First-principles data

gaseous GeH2I2 (name: diiodogermane) was studied in ωB97M-V without VV10//ωB97X-D3(BJ) (remark: not checked against measurements), where its mean static electronic polarizability equals 15.3 Å³.
Within RPBE//rev-vdW-DF2, an adlayer of (CH3)3CN on Al-terminated Al3Ta(110) (1.86 nm² cell) (remark: not checked against measurements) is found to have a mean formation energy per adsorbate (4.3 per nm², against CH4(g), NH3(g) and H2(g)) of 4.55 eV.
A Zn atom (bonded to 4 O at 1.88 to 2.23 Å) in non-crystalline InGaZnO4 (defect-free quenched configuration #4) was studied in HSE06 on r2SCAN geometries (remark: such values missed their lab check; a learned potential made the glass), where its quadrupole coupling C_Q of ⁶⁷Zn equals 24.3 MHz.
The reaction O-H* + Ru(EtCp)2 → O-Ru(EtCp)* + EtCpH (Ru(EtCp)2 = bis(ethylcyclopentadienyl)ruthenium) at a full inhibitor layer of butylphosphonic acid (bound by BuPO3H2 + OH* → PC4H10O3* + H2O; 3.3 per nm²) on amorphous HfO2 surface with an OH density of 6.7 nm⁻² (1.19 nm² surface unit cell) was studied in r2SCAN+rVV10 (remark: not checked against measurements; one patch of a glass that a learned potential made), where its transition-state energy (relative to the separated reactants) equals 2.81 eV, its activation barrier (from the adsorbed state) equals 3.60 eV, its shift of the transition-state energy by the inhibitor (inhibited less uninhibited surface, each at its best site) equals 2.14 eV, its reaction energy (from the separated reactants to the adsorbed products) equals 2.75 eV and its reaction energy (from the separated reactants to the separated products) equals 2.02 eV.
Within LDA on r2SCAN+rVV10 geometries, an unsupported w-GaN(0001) film (P6_3mc, 3 cation layers) (2×2 cell, with 1 × (N³⁻ added on the positive face and N³⁻ taken off on the negative face) per 35 Å² cell) (remark: not checked against measurements; unsure, as the film's gap is nearly or fully closed in r2SCAN+rVV10) is found to have a surface energy (mean of both faces) of 2.81 J/m2, an energy relative to the bulk wurtzite (P63mc) phase of 1026.0 meV per cation and a vacuum level at the polarization's positive face minus that at its negative face of -0.74 eV.
Within PBE0-D3(BJ), gaseous Ti(MeCp)Cl3 is found to have a dipole moment of 4.73 D, a HOMO energy of -7.66 eV, a calculated HOMO-LUMO gap of 4.90 eV, a zero-point energy of 308.2 kJ/mol, a standard entropy at 298 K of 448 J/(mol K) and a harmonic wavenumber of the strongest infrared band of 446 cm-1.
Within transition-state theory on rev-vdW-DF2//r2SCAN+rVV10, AlCl3 adsorbed on a full inhibitor layer of (dimethylamino)trimethylsilane (bound by SiMe3(NMe2) → SiC5H14N* + ½ H2; 1.9 per nm²), less one molecule per cell, on clean Ru(0001) (1.57 nm² surface unit cell) (remark: not checked against measurements; with estimated vibrations) is found to have a Arrhenius activation energy of molecular desorption (250 °C) of 2.54 eV, a log10 of the rate constant of molecular desorption in s⁻¹ (150 °C) of -13.2, a log10 of the rate constant of molecular desorption in s⁻¹ (250 °C) of -7.4 and a log10 of the rate constant of molecular desorption in s⁻¹ (350 °C) of -3.5.
Within DFT (PBEsol), the fcc Rh(111) / 3.6 O atoms per nm² / fcc Rh(111) junction (listed from the bottom up, close-packed rows parallel, the two leads aligned) (remark: the same calculation in r2SCAN missed its lab check; an idealized interface) is found to have a work of separation (at the weakest cut) of 3.58 J/m².